[r2SCAN] Sc₃Rh₂ (space group No. 164): average volume per atom = 20 Å3/atom
[HSE06] La2CuNiRu2Ge4 (space group C222): average volume per atom = 18 Å3/atom
[PET-OMat-S (machine-learned potential)] La₄Bi₂AsN₂ (space group No. 12): average volume per atom = 32 Å3/atom
[PET-OMAD-S (machine-learned potential)] PbGe₄Se₂Te₃ (space group No. 8): average volume per atom = 26 Å3/atom
[HISS] PdPt3Si8 (space group C2/m): average volume per atom = 16 Å3/atom
[EAM (force field)] PdFeCu3Ni2 (space group P1): average volume per atom = 12 Å3/atom
[r2SCAN] RhPd₈ (space group No. 139): average volume per atom = 15 Å3/atom
[HSE06] ordered Hf₀.₅Zr₀.₅O₂ (space group No. 141): average volume per atom = 11 Å3/atom